{"compound": "triclinic WCoSr2O6", "space_group": "P-1", "system": "(1-10) surface plane, half a plane of Co termination above SrO2, from the bulk band edges", "method": "r2SCAN+U", "ionization energy [eV]": 4.54}
{"compound": "Zr2N2S", "space_group": "P63/mmc", "system": "(0001) surface, ending in half a plane of S over Zr, from the bulk band edges", "method": "r²SCAN", "ionization energy [eV]": 6.33}
{"compound": "monoclinic AgNiC2O6", "space_group": "C2/c", "system": "(11-1) surface plane, 2 O termination above C, from the bulk band edges", "method": "r2SCAN+U", "ionization energy [eV]": 6.74}
{"compound": "triclinic SnFeF4", "space_group": "P-1", "system": "(101) surface plane, SnF termination above F, from the bulk band edges", "method": "r2SCAN+U", "ionization energy [eV]": 4.86}
{"compound": "triclinic V3Sc2O8", "space_group": "P-1", "system": "(010) surface plane, O termination above O and ScV, from the bulk band edges", "method": "r2SCAN+U", "ionization energy [eV]": 4.51}
{"compound": "beta-SeO2", "space_group": "Pmc21", "system": "(110) surface, ending in O over SeO, from the bulk band edges", "method": "r2SCAN+rVV10", "ionization energy [eV]": 7.82}
{"compound": "Cu2UO2(PO4)2", "space_group": "C2/m", "system": "(20-1) surface, ending in O over P, 2 O and O, from the bulk band edges", "method": "r²SCAN", "ionization energy [eV]": 10.08}
{"compound": "Sr2NiWO6", "space_group": "I4/m", "system": "(101) surface, ending in half a plane of Ni over O, from the bulk band edges", "method": "HSE", "ionization energy [eV]": 5.59}
{"compound": "YIrO4", "space_group": "P21/c", "system": "(001) surface, ending in O over Y, from the bulk band edges", "method": "HSE", "ionization energy [eV]": 5.49}
{"compound": "La15GdO24", "space_group": "C2", "system": "(001) surface, ending in La4O6 over LaO3, from the bulk band edges", "method": "HSE", "ionization energy [eV]": 5.05}
{"compound": "monoclinic RbSbO2", "space_group": "C2/c", "system": "(110) surface plane, Rb termination above O, from the bulk band edges", "method": "HSE", "ionization energy [eV]": 3.75}
{"compound": "tetragonal Mn2Ca3O6", "space_group": "I4/mmm", "system": "(001) surface plane, Ca termination above O, from the bulk band edges", "method": "r2SCAN+U", "ionization energy [eV]": 3.37}
{"compound": "tetragonal RuSrO4", "space_group": "I41/a", "system": "(112) surface plane, O termination above O, from the bulk band edges", "method": "HSE", "ionization energy [eV]": 6.50}
{"compound": "monoclinic ZnSiAsP", "space_group": "Cc", "system": "(20-1) surface plane, SiAs termination above ZnP, from the bulk band edges", "method": "r²SCAN", "ionization energy [eV]": 5.42}
{"compound": "Sr3CaO4", "space_group": "Cmmm", "system": "(201) surface, ending in Sr3CaO4 over Sr3CaO4, from the bulk band edges", "method": "r²SCAN", "ionization energy [eV]": 4.01}
{"compound": "orthorhombic ScYO3", "space_group": "Ibca", "system": "(101) surface plane, ScO2 termination above O, from the bulk band edges", "method": "HSE", "ionization energy [eV]": 5.91}
{"compound": "orthorhombic Al2BaSe4", "space_group": "Cccm", "system": "(001) surface plane, half a plane of Ba termination above Se, from the bulk band edges", "method": "HSE", "ionization energy [eV]": 4.74}
{"compound": "rhombohedral Co2GeO4", "space_group": "R-3m", "system": "(01-12) surface plane, Co2O4 termination above Ge, from the bulk band edges", "method": "r2SCAN+U", "ionization energy [eV]": 5.96}
{"compound": "CdS", "space_group": "P63mc", "system": "(10-10) surface, ending in half a plane of CdS over CdS, from the bulk band edges", "measured": "CdS (phase not stated): ionisation energy 7.26 eV (photothreshold)", "method": "HSE", "ionization energy [eV]": 6.74}
{"compound": "wurtzite BeTe", "space_group": "P63mc", "system": "(21-30) surface, ending in BeTe over BeTe, from the bulk band edges", "method": "r²SCAN", "ionization energy [eV]": 5.28}
{"compound": "Ru2Ge3", "space_group": "P-4c2", "system": "(001) surface, ending in half a plane of RuGe2 over Ru, from the bulk band edges", "method": "HSE", "ionization energy [eV]": 4.44}
{"compound": "KP", "space_group": "P212121", "system": "(011) surface, ending in K over K and K, from the bulk band edges", "method": "r2SCAN+rVV10", "ionization energy [eV]": 1.85}
{"compound": "trigonal Zn7MgO8", "space_group": "P3m1", "system": "(11-20) surface plane, MgZn3O4 termination above Zn4O4, from the bulk band edges", "method": "HSE", "ionization energy [eV]": 6.75}
{"compound": "orthorhombic PbSe", "space_group": "Cmcm", "system": "(111) surface plane, PbSe termination above PbSe, from the bulk band edges", "method": "r2SCAN+rVV10", "ionization energy [eV]": 4.92}
{"compound": "trigonal MgCa2O3", "space_group": "P-3m1", "system": "(10-11) surface plane, half a plane of O termination above Ca, O and Mg, from the bulk band edges", "method": "HSE", "ionization energy [eV]": 5.54}
{"compound": "orthorhombic AlInCl4", "space_group": "Pnma", "system": "(001) surface plane, Cl termination above Cl and 2 Cl, from the bulk band edges", "method": "r2SCAN+rVV10", "ionization energy [eV]": 7.33}
{"compound": "stannite CdCu2SiTe4", "space_group": "I-42m", "system": "(101) surface plane, half a plane of Cd termination above Te, from the bulk band edges", "method": "r2SCAN+rVV10", "ionization energy [eV]": 4.79}
{"compound": "monoclinic BiAsTe3", "space_group": "P21/m", "system": "(10-2) surface plane, Te termination above BiTe, As and Te, from the bulk band edges", "method": "r2SCAN+rVV10", "ionization energy [eV]": 5.23}
{"compound": "monoclinic NbO2", "space_group": "P21/c", "system": "(10-1) surface plane, O termination above O and Nb, from the bulk band edges", "method": "HSE", "ionization energy [eV]": 5.61}
{"compound": "α-Zn3BO7P", "system": "(010) surface plane, half a plane of Zn termination above BO2, from the bulk band edges", "method": "HSE", "ionization energy [eV]": 7.58}
{"compound": "Ba2SrWO6", "space_group": "I4/m", "system": "(001) surface, ending in SrWO4 over O, from the bulk band edges", "method": "r²SCAN", "ionization energy [eV]": 5.51}
{"compound": "CuPt-ordered InGaAs2", "space_group": "R3m", "system": "(01-18) surface, ending in As over InGaAs, from the bulk band edges", "method": "r2SCAN+rVV10", "ionization energy [eV]": 5.04}